Crystal, Space group, System, Method, Remark, Result
Ba2PdPtH8, C2/m, -, optB88-vdW, -, ΔEf -0.52 eV atom⁻¹
In5GaP6, C222, -, HSE06, -, calculated minimum direct band gap 1.545 eV
Zr3Hf2NbN6, P3m1, -, LDA, doubtful: it includes the strain energy of another functional's geometry, ΔEf -2.30 eV atom⁻¹
Al3P2As, Imm2, -, r²SCAN, -, d_max from Al to its first coordination shell 2.452 Å
Pd3In, Pmm2, on the lattice of Pd3Ag, HSEsol+SOC, -, calculated VBM–CBM gap 0.00 eV
In2BNAs2, P3m1, -, PBEsol, -, lowest Γ-point phonon frequency excluding acoustic modes (imaginary reported as negative) 33.28 cm-1
Pt2GaSi, P4/mmm, -, PBEsol, -, compression modulus 184 GPa
OsAlO4, P21/c, -, LDA, -, density of states within about 0.4 eV of the Fermi energy 0.544 states/eV per atom; spin polarisation in the vicinity of the Fermi level -11.01 %; maximum spin magnetic moment on a single atom 0.317 Bohr magnetons
CaFe2O4-type SrIn2O4, -, "+2.4% uniaxial strain along [001], other dimensions held", r²SCAN, -, avg. NN distance rNN 2.246 Å; minimum first-shell coordination distance d_min of In 2.178 Å; d_max from In to its first coordination shell 2.248 Å
Ti3Si4C7, R3m, -, PET-OMat-S (machine-learned potential), -, Hill shear modulus 74.77 GPa; E_VRH 196.8 GPa; elastic constant C11 339.8 GPa; elastic constant C12 103.3 GPa; elastic constant C13 84.05 GPa; elastic constant C33 378.6 GPa
H2Pb2SOI2, Cm, -, vdW-DF2, -, atomic volume 28.4 Å3/atom
ordered Cs0.5Rb0.5Mg0.5Cd0.5P, Pmm2, -, HSE06, doubtful: it includes the strain energy of another functional's geometry, alloy formation enthalpy from the P4mm parent compounds CsRbMg2P2 and CsRbCd2P2 -6.374 meV per atom
Cu2ZrTe3, C2/m, at 2 GPa, r2SCAN-L, -, density of states within about 0.4 eV of the Fermi energy 0.111 states/eV per atom
NaAu3ZrSe4, P-43m, -, PBEsol, -, polycrystalline longitudinal sound velocity 2.929 km s⁻¹; transverse sound velocity vt of the polycrystalline aggregate 1.296 km s⁻¹; θD^el 146.8 K
Ca2PtAuP2, P-6m2, "+4.5% biaxial strain in the (001) plane, other dimensions held", optPBE-vdW, -, density of states within about 0.2 eV of the Fermi energy 0.344 states/eV per atom; strain energy per atom 38.00 meV per atom; half-trace of the in-plane stress tensor (compression negative) 5.943 GPa
AgCuIn2Te4, I-4, at 3 GPa, HSE06, -, atomic volume 30.5 Å3/atom